{"formula": "reduced-density amorphous InGaZnO4 (ρ = 5.24 g cm⁻³)", "case": "O atom (neighbours Ga at 1.81 Å (which has 4 O), Ga at 1.89 Å (4 O), In at 2.18 Å (6 O); 2.69 Å from the defect) at an O vacancy (charge +1; the missing O was bonded to 2 Ga and 1 Zn; nearest metals Ga at 1.8 Å, Ga at 1.8 Å, Zn at 2.2 Å, Ga at 3.2 Å and In at 3.4 Å)", "xc": "r²SCAN", "remark": "a learned potential made the glass; this form is never the stable one in HSE06", "s-channel spin population in the atom's projector augmented-wave sphere [electrons]": 0.006, "spin-up minus spin-down p occupancy of the atom's PAW sphere [electrons]": 0.059}